DFT-HSE06 predicts that tetragonal CdBaAsF (space group P4/nmm) has a theoretical min. direct gap of 1.65 eV and a theoretical electronic band gap Eg with SOC included of 1.54 eV. DFT-r2SCAN gives triclinic Sn3Zn4CdHg3PbO16 (space group P1) (treated as non-magnetic) a theoretical density of 8.04 g/cm³ and an E_coh per atom of 3.66 eV per atom. r2SCAN+rVV10 with HSE06 band edges predicts that orthorhombic V2MoO8(010) on a tetragonal Rb2HgO2(101) substrate has a valence band offset Ev(film) − Ev(substrate) of -1.15 eV and a conduction band offset Ec(film) − Ec(substrate) of -2.59 eV. r2SCAN+rVV10 gives rhombohedral alumina(0001) deposited on trigonal BaMg2Bi2(0001) a work of separation per unit area of 1.94 J m-2, a shortest interatomic distance across the interface of 2.25 Å and an interface dipole potential step ΔV of -0.599 eV. r2SCAN+rVV10 gives R-3m Ti8C5(0001) on R-3m B6P(0001) (remark: this method failed a lab check: work of separation) a work of separation per unit area of 5.83 J m-2. HSE06 with r2SCAN's spin-orbit shift predicts that a bilayer with PtSSe on top of WSSe has a theoretical bandgap of the bottom layer of 1.90 eV and a theoretical bandgap of the top layer of 2.11 eV. r2SCAN+rVV10 gives cubic zinc selenide (110) deposited on cubic rubidium selenide (110) a work of separation per unit area of 0.590 J m-2, a shortest interatomic distance across the interface of 2.39 Å and an interface dipole potential step ΔV of 2.31 eV. r2SCAN+rVV10 with HSE06 band edges gives Fm-3m KCl(100) on Pm-3m CsPbCl3(100) a valence band offset Ev(film) − Ev(substrate) of -2.58 eV and a conduction band offset Ec(film) − Ec(substrate) of 2.46 eV. HSE06 + SOC gives an In0.5Ga0.5As0.0625Sb0.9375/In0.125Al0.875As0.4375Sb0.5625 heterostructure (substrate: In0.125Al0.875Sb(001)) a conduction band offset Ec(second layer) − Ec(first layer) of 0.465 eV, a valence band offset Ev(first layer) − Ev(second layer) of 0.474 eV, a theoretical bandgap of the first layer of 0.239 eV and a theoretical bandgap of the second layer of 1.18 eV. DFT-r2SCAN gives W6RuC7 (space group P-6m2) a theoretical electronic band gap of 0.00 eV. r2SCAN+rVV10 gives hexagonal cadmium selenide (0001)A deposited on rhombohedral GST124(0001), fit 2 a work of separation per unit area of 0.359 J m-2, a shortest interatomic distance across the interface of 3.21 Å and an interface dipole potential step ΔV of 0.447 eV. r2SCAN+rVV10 with HSE06 band edges predicts that cubic potassium zinc fluoride (100) on an orthorhombic antimony selenide (100) substrate, fit 2 has a valence band offset Ev(film) − Ev(substrate) of -2.43 eV and a conduction band offset Ec(film) − Ec(substrate) of 2.60 eV.